DFT results

formula, space group, case, method, remark, result
uncovered (111) face of CoSi2 with a terminal silicon–cobalt–silicon trilayer, -, "surface Si atom (bonded to H, 3 Co and 3 Si; level with the adsorbate-free surface's top heavy atom) beside reacted SiH3(NMe2) (split into C2H8NSi (on Co and Si) and H (on Co and Si)), adsorbate coverage of 0.91 per nm²", RPBE ΔSCF on r2SCAN+rVV10 geometries, "its lab check passed, but had no case like this; other products may be lower", "core-level Si 2p3/2 binding energy (from the Fermi level, calibrated to one measured line) 99.21 eV; core-level Si 2p3/2 binding-energy shift (relative to the substrate's own line) -0.29 eV"
α-cristobalite SiO2(101) with 4.9 Q3 silanols (single Si-OH) per nm², -, "reaction O-MoCl4* + H2S → O-MoCl3(SH)* + HCl (co-reactant's ligand exchange; following O-H* + MoCl5 → O-MoCl4* + HCl; the grafted Mo is bonded to one O of the surface), surface cell area 1.63 nm²", transition-state theory on HSE06-D3(BJ)//r2SCAN+rVV10 with a CCSD(T) cluster correction, r2SCAN+rVV10 missed its lab check on barriers; the products lie above the transition state, "log10 of the rate constant of crossing the barrier in s⁻¹ (from the adsorbed state, 300 °C) 6.7; log10 of the rate constant of crossing the barrier in s⁻¹ (from the adsorbed state, 400 °C) 7.6"
the gas-phase dissociation GaCl(OEt)⁺ → Ga(OEt)⁺ + Cl, -, -, ωB97M-V//ωB97X-D3(BJ), not checked against measurements, dissociation energy at 0 K 3.36 eV
a-HfO2 (6.7 OH/nm²), -, "H2O adsorbed on a full inhibitor layer of CF3COOH (bound by CF3COOH + OH* → C2O2F3* + H2O; 4.2 per nm²), 1.19 nm² surface unit cell", HSE06-D3(BJ)//r2SCAN+rVV10, r2SCAN+rVV10 missed its lab check on layers' densities and losses; one patch of a glass that a learned potential made, molecular adsorption energy (negative if bound) -1.13 eV
cyclo[CCCHCHCHCH]_ads → cyclo[CCCCHCHCH]_ads + H_ads at the molybdenum (321) surface, -, -, RPBE//rev-vdW-DF2, not checked against measurements, reaction energy (each species adsorbed separately) -0.04 eV
layer of atomic F on the Al-terminated θ-CuAl2(001) surface, -, 9.6 fluorine atoms per square nanometer, rev-vdW-DF2, "this method missed its lab check on pure metals; the layer reconstructs the surface, and other reconstructions may be lower", "mean adsorption energy per F atom (F taken from gaseous HF minus ½ H2, negative if exothermic) -1.89 eV"
α-Al2O3, R-3c, "interstitial O, charge +1, spin 1/2, about C1 symmetry, nucleus: O with 4 Al at 1.85 to 2.06 Å, 2.2 Å from the atom with the most spin", HSE06, -, isotropic ¹⁷O hyperfine coupling a -29.0 MHz; axial ¹⁷O hyperfine coupling b (A∥ = a + 2b) -24.1 MHz; quadrupole coupling eQVzz/h of ¹⁷O 1.29 MHz; field-gradient asymmetry η 0.65; net spin on the atom (in its Voronoi cell) 0.137 electrons; net s spin on the atom (in its PAW sphere) 0.005 electrons
bixbyite In2O3, Ia-3, "Ga on In's site, S6-symmetric In site, neutral", HSE06 (partly with r2SCAN force constants) + T-matrix and Boltzmann transport, the same calculation in r2SCAN missed its lab check, threshold defect concentration (lowering the lattice thermal conductivity at 300 K by 10%) 5.2e+20 cm⁻³
"Bi-doped Si (Fd-3m, 3.9×10²⁰ cm⁻³, 0.781 at.% substitutional Bi)", -, "periodic charge-neutral doping, pristine r2SCAN lattice constants, SOC not included", HSE06 on r2SCAN geometries, this method missed its lab check, optical effective mass (undoped host with as many electrons in rigid bands) 0.333 m_e; unscreened plasma energy (undoped host with as many electrons in rigid bands) 1.27 eV
hydroxylated h-La2O3(0001) (10.0 OH nm⁻²), -, "band of the bend of OH bonded to three La (the 2nd highest in wavenumber of 6 such; one mode per cell), 1.2 nm² supercell", PBEsol, such values missed their lab check in r2SCAN+rVV10; one of several forms of this termination, harmonic wavenumber 941 cm-1
the gas-phase dissociative ionization e⁻ + GaI → Ga + I⁺ + 2 e⁻, -, -, B2GP-PLYP-D3(BJ)//ωB97X-D3(BJ), not checked against measurements, thermochemical threshold energy at 0 K 13.78 eV
ZnO (space group P63mc) with 2.08% Mo occupancy of the Zn sites (8.8×10²⁰ Mo atoms per cm³), -, "periodic charge-neutral doping, pristine r2SCAN lattice constants, SOC not included", r2SCAN, not checked against measurements, theoretical mean energy of the majority-spin Mo d level in the gap (above the valence band edge) 0.90 eV; theoretical bottom of the majority-spin Mo d level in the gap (above the valence band edge) 0.9 eV; theoretical top of the majority-spin Mo d level in the gap (above the valence band edge) 0.910 eV; filling of the majority-spin Mo d level in the gap 100 %; share on Mo of the majority-spin Mo d level in the gap 69 %